Formula	Symmetry	Case	Theory	Remark	Result
BaRh2Ga2	I4/mmm	-	DFT (r2SCAN)	-	V/N 20.7 Å³/atom
LaScGe2O7	C2	-	DFT (r2SCAN)	-	net magnetic moment μ 0.00 Bohr magnetons per atom
BaGeTeO6	P-6c2	-	G0W0@r2SCAN	-	calculated minimum direct G0W0 band gap without excitonic effects 6.28 eV
NiCu2Zn	P4/mmm	-	Meep, on r2SCAN	-	extinction ratio of the wire-grid polariser at a wavelength of 248 nm 24.1 dB; wire-grid polarizer transmittance at 248 nm 44 %
Bi4CdSe7	P-3m1	-	r2SCAN+rVV10	-	thermal-conductivity-weighted median phonon mean free path at 300 K from r2SCAN BTE calculations 22.9 nm; isotope-pure κph at T = 300 K, averaged over directions (BTE, r2SCAN) 1.50 W/m-K; four-phonon scattering rate of heat-carrying phonons normalized to their total rate at 300 K (Boltzmann equation, r2SCAN functional) 6.4 %; κL along the highest-κ direction at 300 K (r2SCAN, BTE) 1.98 W/m-K
CaEuTbNbO6	P-1	-	DFT (r2SCAN)	-	modulus of elasticity in shear 75 GPa; Young's modulus 193 GPa
Tm6Ni2Ge	Immm	-	DFT (r2SCAN)	4f moments left out; the magnetic order is undecided	net magnetic moment μ 0.01 Bohr magnetons per atom
Mg2ZnS3	Cc	-	hybrid DFT (HSE06)	-	calculated bandgap energy 4.07 eV
Ag2HgGeS4	Pc	carriers: electrons	HSE06 with spin-orbit coupling where it matters, over all directions	-	electron effective mass 0.17 m0
filled skutterudite NdFe4Sb12	-	-	DFT (r2SCAN)	-	formation enthalpy -0.11 eV atom⁻¹
CaZn5	P6/mmm	(30-31) surface plane	DFT (r2SCAN)	-	work function φ 3.71 eV
InGaO3 II	-	(10-11) surface plane	DFT (r2SCAN)	-	surface energy 1.42 J m⁻²